DFT results

Crystal & Symmetry & Case & Method & Remark & Result \\
\hline
diamond cubic Si & - & In–B complex (In_Si–B_Si), charge -1, spin 1/2, about C3v symmetry, nucleus: Si with 4 Si at 2.36 Å, 6.33 Å from the atom with the most spin, mean of 3 alike & r2SCAN on HSE06 geometries & - & net spin on the atom (in its Voronoi cell) 0.009 electrons \\
4H-SiC & P63mc & interstitial C next to interstitial C, 4H polytype, charge +1, spin 1/2, about Cs symmetry, nucleus: Si with 4 C at 1.81 to 1.86 Å, 2.68 Å from the atom with the most spin & PBEsol on HSE06 geometries & - & net spin on the atom (in its Voronoi cell) 0.073 electrons \\
HfO₂ & Pca2₁, no. 29 & vacancy–N complex (V_O–N_O), charge 0, spin 1/2, on the O site with 3 Hf at a mean 2.10 Å and the O site with 4 Hf at a mean 2.18 Å, about C1 symmetry, nucleus: Hf with 5 O at 2.08 to 2.19 Å and 1 N at 2.12 Å, 3.92 Å from the atom with the most spin & HSE06 & the electron may be partly the host's own & net spin on the atom (in its Voronoi cell) 0.161 electrons; net s spin on the atom (in its PAW sphere) 0.002 electrons; net p spin on the atom (in its PAW sphere) 0.004 electrons; net d spin on the atom (in its PAW sphere) 0.061 electrons \\